DFT results

* AgCd2AlO4 [#121]: HSE06 + spin-orbit coupling undoped carriers of each sign (900 K) 3.5e+16 per cm³
* AgAsS [Pnma]: HSE06 + spin-orbit coupling undoped carriers of each sign (300 K) 1.1e+14 per cm³, undoped carriers of each sign (600 K) 1.2e+17 per cm³, undoped carriers of each sign (900 K) 1.7e+18 per cm³